Relaxed structures from a DFT study of these cases:
- SiH2I2 adsorbed on a full inhibitor layer of aniline (bound by aniline → C6H6N* + ½ H2; 2.7 per nm²) on bare W(110)
- the reaction [C6H5N]H* + SiH2I2 → [C6H5N]SiH2I* + HI at a full inhibitor layer of aniline (bound by aniline → C6H6N* + ½ H2; 2.7 per nm²) on bare W(110)
- the reaction SiH2I2 → SiH2I* + I* at a full inhibitor layer of aniline (bound by aniline → C6H6N* + ½ H2; 2.7 per nm²) on bare W(110)
- SiH2I2 adsorbed on a full inhibitor layer of aniline (bound by aniline → C6H6N* + ½ H2; 2.7 per nm²), less one molecule per cell, on bare W(110)
- the reaction SiH2I2 → SiH2I* + I* at a full inhibitor layer of aniline (bound by aniline → C6H6N* + ½ H2; 2.7 per nm²), less one molecule per cell, on bare W(110)

They can include metastable forms and reference structures, such as a clean host or a free molecule. Learned potentials proposed many of the starting structures, and made any amorphous part.

A slab (C24H26I2N4SiW84), relaxed in r2SCAN+rVV10 with the first 42 atoms held:
141
Lattice="12.9382 0 0 -5.9863 11.47 0 0 0 25" pbc="T T F"
W 3.862 0.273 6
W 11.586 0.819 6
W 6.373 1.365 6
W 1.159 1.912 6
W 8.883 2.458 6
W 3.669 3.004 6
W -1.545 3.55 6
W 6.179 4.096 6
W 0.965 4.643 6
W 8.69 5.189 6
W 3.476 5.735 6
W -1.738 6.281 6
W 5.986 6.827 6
W 0.772 7.374 6
W 8.497 7.92 6
W 3.283 8.466 6
W -1.931 9.012 6
W 5.793 9.558 6
W 0.579 10.104 6
W -4.635 10.651 6
W 3.09 11.197 6
W 0 0 8.235
W 7.724 0.546 8.235
W 2.51 1.092 8.235
W 10.235 1.639 8.235
W 5.021 2.185 8.235
W -0.193 2.731 8.235
W 7.531 3.277 8.235
W 2.317 3.823 8.235
W 10.042 4.37 8.235
W 4.828 4.916 8.235
W -0.386 5.462 8.235
W 7.338 6.008 8.235
W 2.124 6.554 8.235
W -3.09 7.101 8.235
W 4.635 7.647 8.235
W -0.579 8.193 8.235
W 7.145 8.739 8.235
W 1.931 9.285 8.235
W -3.283 9.832 8.235
W 4.441 10.378 8.235
W -0.772 10.924 8.235
W 3.871 0.272 10.444
W 0.76 7.403 10.433
W 3.289 8.452 10.444
W 0.591 10.107 10.431
W 3.114 11.17 10.419
W 11.591 0.84 10.46
W 6.351 1.363 10.463
W 1.154 1.915 10.528
W 8.888 2.463 10.479
W 3.637 3.012 10.481
W -1.551 3.553 10.451
W 6.199 4.077 10.46
W 0.964 4.647 10.494
W 8.695 5.185 10.479
W 3.46 5.744 10.486
W -1.754 6.291 10.478
W 5.996 6.819 10.463
W 8.493 7.92 10.495
W -1.934 9.022 10.485
W 5.809 9.554 10.518
W -4.628 10.653 10.506
W 7.852 0.533 12.584
W 10.258 1.713 12.603
W 4.844 4.864 12.634
W -0.388 5.517 12.554
W -0.603 8.245 12.63
W -3.282 9.8 12.644
W 4.407 10.415 12.58
W 2.632 1.065 12.701
W 5.032 2.157 12.653
W -0.18 2.772 12.685
W 7.511 3.279 12.715
W 9.99 4.366 12.671
W 7.299 5.994 12.657
W 2.07 6.566 12.659
W -3.036 7.109 12.725
W 4.623 7.629 12.716
W 7.098 8.735 12.706
W 1.927 9.243 12.671
W -0.689 10.932 12.701
W 12.79 0.015 12.824
W 2.274 3.902 12.86
N 6.291 2.148 14.364
N 2.67 5.565 14.415
C 6.63 0.748 14.549
N 0.992 3.121 14.464
N 9.953 5.688 14.462
C 4.046 5.984 14.584
C -5.101 10.381 14.613
C -3.748 11.048 14.586
C 8.045 0.472 14.748
C 1 1.718 14.69
C 0.091 9.81 14.735
C 2.468 10.533 14.681
C 2.28 1.039 14.817
C 4.993 4.908 14.818
C 6.409 5.264 14.85
C 5.813 7.69 14.821
C 1.517 9.459 14.848
C -0.372 11.195 14.835
H 9.051 5.442 14.858
C 6.837 6.633 14.872
C 4.403 7.362 14.881
C -0.234 1.065 15.017
H 7.877 9.351 14.978
H 3.491 10.341 15.03
H -0.746 7.06 15.058
H -2.967 10.507 15.13
C 6.67 11.126 15.065
H 6.044 2.633 15.227
H 0.591 3.671 15.221
H -0.595 9.082 15.172
H 8.655 1.188 15.291
H 11.854 1.666 15.322
H 7.078 4.538 15.306
H 2.132 5.51 15.279
H 6.067 8.611 15.332
H 4.634 4.049 15.378
C -2.011 5.377 15.439
H 7.743 6.865 15.426
H 3.707 8.009 15.401
H 2.988 1.451 15.533
H 1.775 8.613 15.478
H 5.835 10.617 15.527
H -1.218 11.444 15.469
C -0.872 6.162 15.65
H -3.078 8.223 15.96
H 9.85 3.647 16.118
C -2.208 4.264 16.277
C 0.043 5.838 16.656
H 0.886 6.499 16.832
C -1.298 3.947 17.271
Si -3.091 8.095 17.44
C -0.157 4.73 17.467
H -1.475 3.085 17.903
H -2.993 6.697 17.9
H 0.547 4.489 18.254
I 7.718 8.992 18.258
I -1.211 9.354 18.362

A slab (C24H26I2N4SiW84), relaxed in r2SCAN+rVV10 with the first 42 atoms held:
141
Lattice="12.9382 0 0 -5.9863 11.47 0 0 0 25" pbc="T T F"
W 3.862 0.273 6
W 11.586 0.819 6
W 6.373 1.365 6
W 1.159 1.912 6
W 8.883 2.458 6
W 3.669 3.004 6
W -1.545 3.55 6
W 6.179 4.096 6
W 0.965 4.643 6
W 8.69 5.189 6
W 3.476 5.735 6
W -1.738 6.281 6
W 5.986 6.827 6
W 0.772 7.374 6
W 8.497 7.92 6
W 3.283 8.466 6
W -1.931 9.012 6
W 5.793 9.558 6
W 0.579 10.104 6
W -4.635 10.651 6
W 3.09 11.197 6
W 0 0 8.235
W 7.724 0.546 8.235
W 2.51 1.092 8.235
W 10.235 1.639 8.235
W 5.021 2.185 8.235
W -0.193 2.731 8.235
W 7.531 3.277 8.235
W 2.317 3.823 8.235
W 10.042 4.37 8.235
W 4.828 4.916 8.235
W -0.386 5.462 8.235
W 7.338 6.008 8.235
W 2.124 6.554 8.235
W -3.09 7.101 8.235
W 4.635 7.647 8.235
W -0.579 8.193 8.235
W 7.145 8.739 8.235
W 1.931 9.285 8.235
W -3.283 9.832 8.235
W 4.441 10.378 8.235
W -0.772 10.924 8.235
W 3.871 0.272 10.444
W 0.76 7.404 10.434
W 3.287 8.452 10.445
W 0.591 10.108 10.433
W 3.113 11.17 10.42
W 11.591 0.84 10.46
W 6.351 1.363 10.464
W 1.154 1.915 10.527
W 8.889 2.463 10.48
W 3.637 3.012 10.48
W -1.55 3.553 10.452
W 6.2 4.077 10.461
W 0.964 4.647 10.494
W 8.695 5.185 10.48
W 3.46 5.744 10.485
W -1.754 6.29 10.478
W 5.996 6.819 10.462
W 8.493 7.92 10.495
W -1.935 9.021 10.484
W 5.809 9.553 10.517
W -4.628 10.653 10.505
W 7.851 0.532 12.585
W 10.259 1.712 12.604
W 4.845 4.865 12.632
W -0.388 5.516 12.554
W -0.603 8.244 12.627
W -3.281 9.8 12.642
W 4.408 10.415 12.579
W 2.63 1.066 12.698
W 5.032 2.156 12.653
W -0.178 2.77 12.686
W 7.511 3.279 12.714
W 9.991 4.366 12.675
W 7.3 5.993 12.658
W 2.07 6.567 12.658
W -3.035 7.107 12.725
W 4.622 7.629 12.715
W 7.099 8.734 12.704
W 1.926 9.243 12.68
W -0.689 10.93 12.703
W 12.789 0.012 12.826
W 2.275 3.902 12.857
N 6.287 2.142 14.366
N 2.675 5.566 14.412
N 0.996 3.125 14.466
N 9.952 5.695 14.466
C 6.631 0.743 14.552
C 4.051 5.985 14.582
C -5.099 10.381 14.621
C -3.749 11.052 14.577
C 8.047 0.472 14.75
C 1.004 1.724 14.694
C 0.098 9.803 14.749
C 2.474 10.534 14.693
C 2.283 1.042 14.815
C 4.997 4.91 14.819
C 5.819 7.69 14.812
C -0.369 11.187 14.841
C 6.412 5.265 14.859
H 9.047 5.468 14.865
C 6.84 6.632 14.88
C 4.407 7.365 14.877
C 1.525 9.458 14.859
C -0.232 1.071 15.014
H -0.684 6.994 15.017
H 7.887 9.351 14.988
H 3.496 10.344 15.042
H -2.963 10.502 15.106
C 6.67 11.131 15.064
H 6.046 2.63 15.229
H 0.59 3.678 15.219
H -0.588 9.069 15.179
H 8.656 1.193 15.289
H 11.856 1.672 15.319
H 7.081 4.539 15.314
H 2.142 5.495 15.276
H 6.071 8.615 15.316
H 4.635 4.049 15.374
C -2.02 5.375 15.447
H 7.746 6.869 15.429
H 3.716 8.011 15.404
H 2.998 1.454 15.523
H 1.788 8.608 15.48
H 5.831 10.626 15.524
H -1.222 11.436 15.466
C -0.846 6.115 15.631
H 9.776 3.709 16.177
C 10.682 4.293 16.314
C 0.06 5.779 16.64
H 0.93 6.409 16.796
C -1.351 3.959 17.307
I -3.016 8.284 17.322
H -4.454 11.185 17.43
C -0.177 4.698 17.477
H -1.559 3.118 17.959
H 0.522 4.446 18.265
Si -4.467 9.99 18.298
I 6.165 9.2 18.496
H -3.982 10.293 19.66

A slab (C24H26I2N4SiW84), relaxed in r2SCAN+rVV10 with the first 42 atoms held:
141
Lattice="12.9382 0 0 -5.9863 11.47 0 0 0 25" pbc="T T F"
W 3.862 0.273 6
W 11.586 0.819 6
W 6.373 1.365 6
W 1.159 1.912 6
W 8.883 2.458 6
W 3.669 3.004 6
W -1.545 3.55 6
W 6.179 4.096 6
W 0.965 4.643 6
W 8.69 5.189 6
W 3.476 5.735 6
W -1.738 6.281 6
W 5.986 6.827 6
W 0.772 7.374 6
W 8.497 7.92 6
W 3.283 8.466 6
W -1.931 9.012 6
W 5.793 9.558 6
W 0.579 10.104 6
W -4.635 10.651 6
W 3.09 11.197 6
W 0 0 8.235
W 7.724 0.546 8.235
W 2.51 1.092 8.235
W 10.235 1.639 8.235
W 5.021 2.185 8.235
W -0.193 2.731 8.235
W 7.531 3.277 8.235
W 2.317 3.823 8.235
W 10.042 4.37 8.235
W 4.828 4.916 8.235
W -0.386 5.462 8.235
W 7.338 6.008 8.235
W 2.124 6.554 8.235
W -3.09 7.101 8.235
W 4.635 7.647 8.235
W -0.579 8.193 8.235
W 7.145 8.739 8.235
W 1.931 9.285 8.235
W -3.283 9.832 8.235
W 4.441 10.378 8.235
W -0.772 10.924 8.235
W 0.769 7.393 10.434
W 3.278 8.451 10.429
W 0.585 10.107 10.438
W 3.873 0.283 10.487
W 11.596 0.843 10.456
W 6.372 1.37 10.497
W 1.155 1.919 10.487
W 8.899 2.457 10.475
W 3.661 3.008 10.468
W -1.558 3.56 10.461
W 6.199 4.077 10.456
W 0.962 4.632 10.484
W 8.694 5.194 10.483
W 3.467 5.745 10.475
W -1.759 6.279 10.464
W 5.995 6.82 10.472
W 8.482 7.937 10.498
W -1.938 9.029 10.456
W 5.782 9.548 10.487
W -4.634 10.656 10.466
W 3.104 11.181 10.46
W 2.528 1.121 12.617
W 10.277 1.634 12.604
W 4.887 4.792 12.624
W -0.349 5.489 12.586
W 2.117 6.542 12.619
W -3.053 7.154 12.643
W -0.592 8.165 12.584
W 4.395 10.364 12.581
W 12.848 0.011 12.656
W 7.79 0.511 12.734
W 7.58 3.335 12.69
W 2.302 3.812 12.711
W 7.278 6.026 12.741
W 4.623 7.617 12.721
W 7.069 8.766 12.741
W 1.934 9.242 12.672
W -0.72 10.859 12.653
W -0.184 2.821 12.767
W 10.104 4.448 12.777
W -3.324 9.825 12.761
W 5.091 2.139 12.891
H 8.6 1.973 13.57
N 1.4 2.284 14.304
N 2.569 5.355 14.316
N -2.891 5.962 14.406
C 1.315 0.837 14.502
C 0.149 9.37 14.526
C 3.934 5.722 14.609
C 2.528 0.041 14.711
C 6.177 0.374 14.707
C 0.043 0.251 14.813
N 5.415 1.571 14.789
H -0.268 5.213 14.79
H -0.435 8.476 14.819
C 1.574 9.255 14.831
C -4.871 9.457 14.793
C 6.879 10.299 14.79
C 2.292 10.494 14.836
C -0.569 10.619 14.778
C 7.621 0.312 14.891
C 4.83 4.653 14.922
H 9.161 5.779 14.877
C 6.707 6.283 14.91
C 4.312 7.106 14.86
C 5.72 7.397 14.852
C -3.575 10.088 14.935
H 3.407 0.551 15.094
I 10.897 2.832 15.055
H 1.976 5.287 15.14
H 1.683 2.764 15.161
Si 7.543 3.893 15.225
H 5.962 9.934 15.23
H 3.321 10.488 15.2
H 12.24 0.815 15.349
H 4.326 3.772 15.314
H 8.003 8.484 15.265
H 8.119 1.098 15.433
C -2 6.363 15.431
H 3.636 7.764 15.392
H 5.968 8.27 15.435
H 1.914 8.416 15.423
C -0.65 5.995 15.472
H 7.568 6.616 15.501
H -1.403 10.616 15.459
C 6.116 5.041 15.581
H -2.859 9.58 15.568
H 5.538 2.097 15.654
H 8.628 4.65 15.922
C 0.167 6.44 16.51
C -2.5 7.151 16.475
H -3.554 7.408 16.475
H 1.206 6.136 16.565
H 5.955 5.198 16.66
I 7.389 2.507 17.535
C -0.332 7.259 17.512
C -1.679 7.604 17.496
H 0.316 7.604 18.307
H -2.095 8.22 18.284

A slab (C24H26I2N4SiW84), relaxed in r2SCAN+rVV10 with the first 42 atoms held:
141
Lattice="12.9382 0 0 -5.9863 11.47 0 0 0 25" pbc="T T F"
W 3.862 0.273 6
W 11.586 0.819 6
W 6.373 1.365 6
W 1.159 1.912 6
W 8.883 2.458 6
W 3.669 3.004 6
W -1.545 3.55 6
W 6.179 4.096 6
W 0.965 4.643 6
W 8.69 5.189 6
W 3.476 5.735 6
W -1.738 6.281 6
W 5.986 6.827 6
W 0.772 7.374 6
W 8.497 7.92 6
W 3.283 8.466 6
W -1.931 9.012 6
W 5.793 9.558 6
W 0.579 10.104 6
W -4.635 10.651 6
W 3.09 11.197 6
W 0 0 8.235
W 7.724 0.546 8.235
W 2.51 1.092 8.235
W 10.235 1.639 8.235
W 5.021 2.185 8.235
W -0.193 2.731 8.235
W 7.531 3.277 8.235
W 2.317 3.823 8.235
W 10.042 4.37 8.235
W 4.828 4.916 8.235
W -0.386 5.462 8.235
W 7.338 6.008 8.235
W 2.124 6.554 8.235
W -3.09 7.101 8.235
W 4.635 7.647 8.235
W -0.579 8.193 8.235
W 7.145 8.739 8.235
W 1.931 9.285 8.235
W -3.283 9.832 8.235
W 4.441 10.378 8.235
W -0.772 10.924 8.235
W 3.876 0.278 10.438
W 0.752 7.391 10.443
W 8.465 7.929 10.444
W 3.284 8.443 10.448
W 0.583 10.096 10.444
W 3.117 11.164 10.414
W 11.588 0.837 10.459
W 6.358 1.359 10.467
W 1.15 1.921 10.526
W 8.892 2.468 10.488
W 3.648 3.006 10.481
W -1.554 3.568 10.482
W 6.207 4.081 10.474
W 0.97 4.641 10.497
W 8.693 5.181 10.474
W 3.46 5.738 10.482
W -1.734 6.283 10.476
W 5.987 6.809 10.458
W -1.929 9.033 10.476
W 5.801 9.55 10.517
W -4.631 10.663 10.499
W 7.857 0.508 12.584
W 10.268 1.688 12.608
W 4.845 4.847 12.643
W -0.435 5.515 12.641
W 2.062 6.551 12.649
W -3.189 7.171 12.599
W -3.263 9.86 12.625
W 4.408 10.41 12.581
W 2.63 1.057 12.713
W 5.032 2.154 12.655
W -0.16 2.725 12.673
W 7.541 3.262 12.706
W 7.303 5.981 12.721
W 4.629 7.602 12.719
W -0.575 8.217 12.736
W 7.054 8.751 12.674
W 1.922 9.235 12.667
W -0.692 10.914 12.718
W 2.292 3.907 12.837
W 10.058 4.339 12.753
W 6.81 11.464 12.84
H 8.956 5.854 13.676
H -3.948 8.449 13.696
N 6.331 2.171 14.337
N 1.055 3.134 14.417
N 2.675 5.559 14.404
C 6.663 0.775 14.548
N -1.758 5.033 14.515
Si -1.745 6.825 14.535
C 4.048 5.975 14.581
C -3.753 11.056 14.616
C 8.078 0.479 14.733
C 1.058 1.741 14.666
C -5.116 10.426 14.712
C 2.47 10.527 14.653
C 2.32 1.047 14.835
C 4.99 4.892 14.834
C 0.082 9.863 14.844
C 6.397 5.255 14.929
C 6.818 6.611 14.946
C 4.401 7.351 14.893
C 5.808 7.672 14.853
C 1.498 9.479 14.864
C -0.346 11.249 14.866
C -0.207 1.131 14.979
H 3.497 10.319 14.986
H 7.844 9.405 15.085
H -2.975 10.492 15.141
C 6.678 11.2 15.111
H 6.089 2.662 15.199
H 0.647 3.684 15.172
H 8.701 1.166 15.298
H 11.91 1.754 15.306
H 7.083 4.526 15.348
H 2.137 5.504 15.266
H 6.063 8.615 15.321
H -0.588 9.176 15.349
H 9.486 3.247 15.428
H 4.614 4.038 15.391
H 7.752 6.848 15.444
H 3.694 8.001 15.393
H 4.776 0.065 15.457
H 3.034 1.46 15.542
H 1.758 8.617 15.47
H 5.813 10.729 15.561
C -1.625 4.318 15.718
C 10.332 3.392 16.097
H 0.142 5.346 16.381
C -0.576 4.564 16.617
I -2.361 7.628 16.901
C 10.434 2.692 17.294
H 9.662 1.977 17.561
C -0.477 3.863 17.812
H 7.115 3.811 17.969
I 6.334 2.403 18.096
C -1.431 2.911 18.151
H 0.345 4.073 18.487
H 11.584 2.363 19.082

A slab (C24H25IN4SiW84), relaxed in r2SCAN+rVV10 with the first 42 atoms held:
139
Lattice="12.9382 0 0 -5.9863 11.47 0 0 0 25" pbc="T T F"
W 3.862 0.273 6
W 11.586 0.819 6
W 6.373 1.365 6
W 1.159 1.912 6
W 8.883 2.458 6
W 3.669 3.004 6
W -1.545 3.55 6
W 6.179 4.096 6
W 0.965 4.643 6
W 8.69 5.189 6
W 3.476 5.735 6
W -1.738 6.281 6
W 5.986 6.827 6
W 0.772 7.374 6
W 8.497 7.92 6
W 3.283 8.466 6
W -1.931 9.012 6
W 5.793 9.558 6
W 0.579 10.104 6
W -4.635 10.651 6
W 3.09 11.197 6
W 0 0 8.235
W 7.724 0.546 8.235
W 2.51 1.092 8.235
W 10.235 1.639 8.235
W 5.021 2.185 8.235
W -0.193 2.731 8.235
W 7.531 3.277 8.235
W 2.317 3.823 8.235
W 10.042 4.37 8.235
W 4.828 4.916 8.235
W -0.386 5.462 8.235
W 7.338 6.008 8.235
W 2.124 6.554 8.235
W -3.09 7.101 8.235
W 4.635 7.647 8.235
W -0.579 8.193 8.235
W 7.145 8.739 8.235
W 1.931 9.285 8.235
W -3.283 9.832 8.235
W 4.441 10.378 8.235
W -0.772 10.924 8.235
W 3.877 0.278 10.439
W 0.751 7.392 10.443
W 8.465 7.929 10.443
W 3.283 8.444 10.448
W 0.583 10.096 10.444
W 3.116 11.164 10.415
W 11.589 0.837 10.459
W 6.358 1.359 10.468
W 1.151 1.921 10.525
W 8.892 2.468 10.488
W 3.648 3.007 10.482
W -1.553 3.568 10.483
W 6.207 4.081 10.474
W 0.97 4.641 10.497
W 8.693 5.18 10.474
W 3.46 5.739 10.482
W -1.734 6.282 10.476
W 5.987 6.809 10.458
W -1.93 9.033 10.476
W 5.8 9.55 10.516
W -4.631 10.664 10.5
W 7.856 0.51 12.585
W 10.269 1.687 12.607
W 4.844 4.849 12.643
W -0.435 5.515 12.641
W 2.061 6.552 12.649
W -3.188 7.168 12.598
W -3.265 9.86 12.625
W 4.408 10.411 12.58
W 2.63 1.058 12.712
W 5.035 2.155 12.659
W -0.155 2.723 12.674
W 7.541 3.264 12.707
W 7.305 5.978 12.72
W 4.628 7.604 12.716
W -0.578 8.216 12.735
W 7.054 8.751 12.674
W 1.921 9.236 12.667
W -0.693 10.914 12.718
W 2.294 3.907 12.835
W 10.058 4.336 12.752
W 6.809 11.46 12.84
H 8.954 5.868 13.682
H -3.975 8.448 13.68
N 6.326 2.17 14.351
N 1.061 3.138 14.417
N 2.678 5.561 14.402
N -1.758 5.027 14.513
Si -1.752 6.818 14.537
C 6.658 0.772 14.551
C 4.05 5.982 14.579
C -3.756 11.059 14.616
C 8.073 0.476 14.737
C 1.06 1.746 14.664
C -5.119 10.43 14.715
C 2.465 10.524 14.661
C 2.32 1.049 14.833
C 4.994 4.902 14.836
C 5.803 7.683 14.848
C 0.076 9.861 14.845
C 6.399 5.268 14.939
C 6.814 6.624 14.947
C 4.397 7.359 14.889
C 1.492 9.476 14.866
C -0.352 11.246 14.867
C -0.206 1.137 14.975
H 3.491 10.316 14.995
H 7.842 9.41 15.093
H -2.977 10.494 15.139
C 6.676 11.206 15.11
H 6.086 2.665 15.211
H 0.649 3.689 15.17
H 8.698 1.165 15.296
H 11.912 1.762 15.302
H 2.141 5.503 15.266
H 6.056 8.628 15.314
H -0.594 9.173 15.349
H 9.491 3.243 15.421
H 4.616 4.046 15.387
H 7.086 4.547 15.369
H 7.748 6.865 15.441
H 3.69 8.006 15.39
H 4.773 0.062 15.461
H 3.033 1.46 15.542
H 1.751 8.612 15.469
H 5.811 10.739 15.563
C -1.621 4.309 15.714
C 10.336 3.382 16.091
H 0.145 5.336 16.38
C -0.572 4.552 16.614
I -2.364 7.608 16.902
C 10.435 2.682 17.287
H 9.661 1.971 17.555
C -0.47 3.844 17.804
C -1.426 2.893 18.142
H 0.354 4.048 18.477
H 11.591 2.344 19.072

A slab (C18H20I2N3SiW84), relaxed in r2SCAN+rVV10 with the first 42 atoms held:
128
Lattice="12.9382 0 0 -5.9863 11.47 0 0 0 22.5" pbc="T T F"
W 3.862 0.273 6
W 11.586 0.819 6
W 6.373 1.365 6
W 1.159 1.912 6
W 8.883 2.458 6
W 3.669 3.004 6
W -1.545 3.55 6
W 6.179 4.096 6
W 0.965 4.643 6
W 8.69 5.189 6
W 3.476 5.735 6
W -1.738 6.281 6
W 5.986 6.827 6
W 0.772 7.374 6
W 8.497 7.92 6
W 3.283 8.466 6
W -1.931 9.012 6
W 5.793 9.558 6
W 0.579 10.104 6
W -4.635 10.651 6
W 3.09 11.197 6
W 0 0 8.235
W 7.724 0.546 8.235
W 2.51 1.092 8.235
W 10.235 1.639 8.235
W 5.021 2.185 8.235
W -0.193 2.731 8.235
W 7.531 3.277 8.235
W 2.317 3.823 8.235
W 10.042 4.37 8.235
W 4.828 4.916 8.235
W -0.386 5.462 8.235
W 7.338 6.008 8.235
W 2.124 6.554 8.235
W -3.09 7.101 8.235
W 4.635 7.647 8.235
W -0.579 8.193 8.235
W 7.145 8.739 8.235
W 1.931 9.285 8.235
W -3.283 9.832 8.235
W 4.441 10.378 8.235
W -0.772 10.924 8.235
W 3.873 0.277 10.436
W 0.753 7.386 10.442
W 3.288 8.445 10.439
W 0.592 10.102 10.431
W 3.12 11.181 10.436
W 11.594 0.833 10.458
W 6.361 1.361 10.47
W 1.147 1.921 10.529
W 8.887 2.461 10.498
W 3.641 3.012 10.478
W -1.547 3.555 10.473
W 6.208 4.077 10.47
W 0.957 4.649 10.51
W 8.695 5.19 10.48
W 3.461 5.741 10.486
W -1.745 6.273 10.469
W 5.996 6.811 10.464
W 8.47 7.925 10.452
W -1.924 9.023 10.462
W 5.801 9.551 10.514
W -4.631 10.661 10.491
W 7.834 0.494 12.638
W 4.87 4.853 12.638
W 2.078 6.551 12.642
W -3.113 7.209 12.621
W -0.582 8.254 12.621
W 1.944 9.233 12.633
W -3.299 9.853 12.611
W 4.414 10.401 12.59
W 2.633 1.065 12.709
W 10.256 1.654 12.65
W 5.023 2.158 12.659
W -0.163 2.762 12.676
W 7.514 3.228 12.721
W 10.042 4.361 12.701
W -0.433 5.543 12.679
W 7.329 5.994 12.707
W 4.637 7.62 12.72
W 7.083 8.739 12.674
W -0.71 10.916 12.682
W 12.817 0.016 12.825
W 2.28 3.888 12.835
N 6.212 2.026 14.38
N 1.039 3.038 14.437
N 2.696 5.526 14.379
H -2.997 7.6 14.418
C 6.487 0.604 14.543
C 4.061 5.948 14.574
C -5.039 10.306 14.607
C -3.686 10.971 14.586
C 1.082 1.63 14.653
Si -2.667 5.938 14.652
C -0.137 9.693 14.708
C 7.874 0.265 14.8
C 2.361 0.966 14.826
C 5.005 4.874 14.827
C 1.278 9.302 14.847
C 2.256 10.331 14.812
C -0.543 11.097 14.824
C 6.41 5.237 14.909
C 6.824 6.598 14.937
C 4.4 7.326 14.886
C 5.808 7.655 14.855
H 7.935 9.265 14.938
C -0.145 0.979 15.015
H -0.851 8.981 15.13
H -2.922 10.41 15.13
C 6.748 11.051 15.077
I 9.806 2.983 15.197
H 0.668 3.584 15.215
H 2.144 5.485 15.237
H 3.252 10.108 15.196
H 6.095 2.536 15.255
H 7.095 4.513 15.337
H 6.059 8.586 15.346
H 8.451 0.945 15.403
H 11.967 1.58 15.364
H 4.632 4.004 15.357
H 3.686 7.961 15.396
H 1.492 8.375 15.366
H -1.392 11.387 15.429
H 7.734 6.831 15.476
H 5.894 10.554 15.518
H 3.053 1.376 15.557
I -0.324 6.01 15.864
H 9.56 5.897 15.962

A slab (C18H20I2N3SiW84), relaxed in r2SCAN+rVV10 with the first 42 atoms held:
128
Lattice="12.9382 0 0 -5.9863 11.47 0 0 0 22.5" pbc="T T F"
W 3.862 0.273 6
W 11.586 0.819 6
W 6.373 1.365 6
W 1.159 1.912 6
W 8.883 2.458 6
W 3.669 3.004 6
W -1.545 3.55 6
W 6.179 4.096 6
W 0.965 4.643 6
W 8.69 5.189 6
W 3.476 5.735 6
W -1.738 6.281 6
W 5.986 6.827 6
W 0.772 7.374 6
W 8.497 7.92 6
W 3.283 8.466 6
W -1.931 9.012 6
W 5.793 9.558 6
W 0.579 10.104 6
W -4.635 10.651 6
W 3.09 11.197 6
W 0 0 8.235
W 7.724 0.546 8.235
W 2.51 1.092 8.235
W 10.235 1.639 8.235
W 5.021 2.185 8.235
W -0.193 2.731 8.235
W 7.531 3.277 8.235
W 2.317 3.823 8.235
W 10.042 4.37 8.235
W 4.828 4.916 8.235
W -0.386 5.462 8.235
W 7.338 6.008 8.235
W 2.124 6.554 8.235
W -3.09 7.101 8.235
W 4.635 7.647 8.235
W -0.579 8.193 8.235
W 7.145 8.739 8.235
W 1.931 9.285 8.235
W -3.283 9.832 8.235
W 4.441 10.378 8.235
W -0.772 10.924 8.235
W 3.872 0.274 10.441
W 0.755 7.381 10.438
W 3.287 8.445 10.434
W 0.584 10.092 10.445
W 3.12 11.181 10.43
W 11.59 0.837 10.458
W 6.363 1.365 10.474
W 1.151 1.919 10.523
W 8.884 2.457 10.494
W 3.648 3.011 10.481
W -1.548 3.563 10.462
W 6.203 4.078 10.468
W 0.976 4.639 10.48
W 8.692 5.183 10.476
W 3.465 5.741 10.485
W -1.75 6.299 10.451
W 5.999 6.812 10.467
W 8.475 7.922 10.467
W -1.93 9.022 10.482
W 5.803 9.551 10.516
W -4.629 10.657 10.495
W 7.835 0.485 12.631
W 10.253 1.674 12.636
W 10.033 4.377 12.64
W 4.849 4.862 12.643
W -0.409 5.494 12.615
W 2.086 6.561 12.632
W 1.927 9.243 12.624
W -3.295 9.836 12.613
W 4.414 10.413 12.586
W 2.622 1.074 12.702
W 5.023 2.169 12.657
W -0.157 2.749 12.669
W 7.538 3.233 12.737
W 7.311 6.004 12.7
W -3.131 7.135 12.667
W 4.622 7.632 12.717
W 7.091 8.743 12.689
W -0.722 10.935 12.7
W 12.798 0.006 12.824
W -0.578 8.271 12.752
W 2.276 3.907 12.856
N 6.253 2.11 14.365
H -0.524 5.287 14.433
N 2.624 5.578 14.414
N 1.014 3.079 14.45
Si -1.528 6.662 14.485
H -3.225 6.915 14.487
C 6.513 0.693 14.551
C 3.998 5.984 14.593
C -5.082 10.343 14.607
C -3.73 11.012 14.575
C 1.034 1.674 14.662
C 7.893 0.305 14.788
C 2.31 1.001 14.824
C 4.93 4.898 14.829
C -0.233 9.825 14.836
C 2.198 10.341 14.758
C 6.342 5.237 14.882
C 6.788 6.589 14.927
C 4.374 7.355 14.894
C 5.787 7.661 14.863
C 1.159 9.353 14.858
C -0.547 11.239 14.857
C -0.204 1.026 14.997
H 7.9 9.306 14.956
H -2.952 10.449 15.1
C 6.696 11.09 15.063
H 6.095 2.619 15.234
I 9.657 3.315 15.193
H 0.602 3.625 15.205
H 3.177 10.068 15.156
H 11.894 1.624 15.327
H 7.017 4.501 15.303
H 2.059 5.579 15.264
H 4.579 0.127 15.407
H 8.519 0.952 15.387
H 4.556 4.029 15.362
H 3.67 8.011 15.391
H 1.358 8.437 15.404
H 6.053 8.589 15.352
H -0.952 9.204 15.358
H 7.713 6.79 15.454
H 5.847 10.591 15.513
H 3.001 1.412 15.555
I -1.439 6.671 16.979
